First-principles data

According to r²SCAN+rVV10, CoSc(BO₃)₂ in R-3 has a mean atomic volume of 9 Å^3/atom. At the GGA-PBEsol level, CaZn₂Ge₂ in I4/mmm shows a calculated bandgap of 0.0 eV. According to r²SCAN+rVV10, RhTeCl in C2/m has an enthalpy of formation of -0.7 eV atom⁻¹. According to r²SCAN+rVV10, Cs2LiYBr6 in Fm-3m has a mean atomic volume of 33 Å^3/atom. According to r²SCAN, from the optical spectrum, Ba₃VPt₄ in I-43m (wavelength: 633, thickness: 10) has a plasma frequency of the conduction electrons of 2.30 eV. At the r²SCAN+D4 level, ordered WSe₁.₅S₀.₅ in P-6m2 shows a mean atomic volume of 20 Å^3/atom. According to r²SCAN+rVV10, for the best-conducting or the mean polarisation, Ba₄PtHg₃ in Im-3m has a ħω_p of the lowest plasmon (most conductive polarisation or polarisation average) of 6.88 eV. According to HSE06 hybrid DFT, ordered W₀.₅Mo₀.₅Te₂ in P-6m2 has a calculated direct band gap of 1.27 eV. At the isotropic Eliashberg theory in PBEsol level, KIn2 in Imma shows an isotropic Migdal–Eliashberg critical temperature of 2.9 K. According to r2SCAN meta-GGA, Ag₃Sb₂Br₉ in P3 has a net magnetic moment μ of 0.0 Bohr magnetons per atom. According to r²SCAN+U, LiYMo₂O₈ in I-4 has a ⁷Li QCC of 0.034 MHz. According to r2SCAN meta-GGA, LiBi2VO6 in R3 has a mean atomic volume of 12 Å^3/atom.